Task: estimate the DFT-r2SCAN result for Sc8C3NS4 in R-3m.
Answer: absorption of a small sphere in water (400 to 700 nm) 10 μm²/μm³ and absorption of a small sphere in water (700 to 1350 nm) 3.6 μm²/μm³

Q: What does DFT-r2SCAN give for Mg14ZnIn in P4/mmm?
A: The states at the Fermi level is 0.39 per eV per atom.

Task: estimate the r2SCAN+rVV10 result for CsHfSe2F in P21/m.
Answer: nearest neighbours (Hf–F) 1.97 Å, nearest neighbours (Hf–Se) 2.62 Å and nearest neighbours (Cs–F) 2.89 Å

Q: What does DFT-r2SCAN give for Zr4AgAuC2 in Amm2?
A: The elastic constant (C44) is 26.7 GPa, the elastic constant (C55) is 57.2 GPa and the elastic constant (C66) is 79.8 GPa.

Q: What does DFT-r2SCAN give for Nb2MnRh3 in Cmmm (remark: metallic, and in good metals electrons carry most of the heat)?
A: The bulk over shear modulus is 2.41, the longitudinal sound speed is 5.66 km/s, the transverse sound speed is 2.93 km/s, the mean sound speed is 3.28 km/s, the Debye temperature is 395 K and the minimum lattice thermal conductivity is 1.1 W/(m K).

Q: What does DFT-r2SCAN give for La3Cu2Al3 in Cmcm?
A: The width of hyperbolic range is 0.00 eV and the mean interband ε2 from 800 to 2500 nm is 41.

Task: estimate the DFT-HSE06 result for TiRuF6 in R-3.
Answer: calculated least direct gap 2.07 eV, calculated band gap with spin-orbit coupling 1.80 eV and calculated least direct gap with spin-orbit coupling 1.97 eV

Task: estimate the DFT-r2SCAN result for Zr10Sn3Bi3 in P-62m.
Answer: density 8.45 g/cm³

Task: estimate the DFT-HSE06 result for Yb(OH)2Cl in Pnma.
Answer: calculated band gap 4.01 eV

Task: estimate the DFT-r2SCAN result for TmNi2Al3 in P6/mmm.
Answer: plasma frequency 4.07 eV, rms Fermi velocity 5.17 ×10⁵ m/s, resistivity times mean free path 17.1 ×10⁻¹⁶ Ω m², lowest plasma frequency 3.64 eV, highest plasma frequency 4.82 eV and resistivity times mean free path along best axis 13.7 ×10⁻¹⁶ Ω m²

Q: What does DFT-r2SCAN give for MgZn3Al12 in P4/mmm?
A: The states at the Fermi level per eV per atom of its element (Zn 3d) is 0.020 and the states at the Fermi level per eV per atom of its element (Al 3p) is 0.29.

Task: estimate the DFT-r2SCAN result for Sc6CoSb2 in P-62m.
Answer: mean Bader charge (Sc) 1.29 e, mean Bader charge (Co) -3.35 e and mean Bader charge (Sb) -2.19 e

Q: What does DFT-r2SCAN give for FeNbN in P4/nmm?
A: The states at the Fermi level is 0.28 per eV per atom.

Q: What does DFT-r2SCAN give for Sc2Ir in Fd-3m?
A: The electrons outside the atoms per formula unit is 0.20.

Q: What does DFT-r2SCAN give for V2IrGa in Immm?
A: The resistivity times mean free path along worst axis is 35.8 ×10⁻¹⁶ Ω m².

Task: estimate the DFT-r2SCAN result for Mg5Pt6Zn in Immm.
Answer: interband ε2 (3 eV) 8.6 and interband ε2 (5 eV) 5.2

Q: What does DFT-r2SCAN give for Rh2CrAl in P4/mmm?
A: The volume is 13.6 Å³/atom.

Q: What does DFT-r2SCAN give for Na2CaCeF8 in I-4m2?
A: The hole mass (in the ab plane) is 4.5 m_e and the hole mass (along c) is 2.5 m_e.

Q: What does DFT-r2SCAN give for Sc5Mg2Pd2Au in P4/mbm?
A: The width of hyperbolic range is 0.00 eV and the mean interband ε2 from 800 to 2500 nm is 40.

Task: estimate the DFT-r2SCAN result for Sr6MgIn5 in Immm.
Answer: hydrostatic bulk modulus 28.8 GPa

Task: estimate the DFT-r2SCAN result for Au7Zn2Al in P3m1.
Answer: reflectance (450 nm) 64 %, reflectance (550 nm) 81 %, reflectance (633 nm) 89 % and reflectance (650 nm) 89 %

Q: What does DFT-r2SCAN give for Y2Ir3CuAl4 in P-4m2?
A: The width of hyperbolic range is 0.00 eV and the mean interband ε2 from 800 to 2500 nm is 37.

Task: estimate the r2SCAN + SOC result for Cs2Na2B10O17 in C2/c.
Answer: valence spin splitting 0.00 meV, valence spin splitting coefficient α 0.00 eV Å, conduction spin splitting 0.00 meV and conduction spin splitting coefficient α 0.00 eV Å

Task: estimate the DFT-r2SCAN result for Rh4GaAs in Pmc21.
Answer: absorption of a small sphere in water (400 to 700 nm) 14 μm²/μm³ and absorption of a small sphere in water (700 to 1350 nm) 3.8 μm²/μm³